Formula  Case  Functional  Remark  (-1/-2) charge transition level above the VBM of 4H-SiC [eV]
Si dangling bond (backed by three C) with B in place of the Si near the interface of SiO2 on the polar faces of 4H-SiC (model 3)  0.7 Å inside 4H-SiC from interface 1, SiO2/4H-SiC on the (0001) Si face  HSE  one site in one model; one charge is only metastable; this method missed its lab check  3.74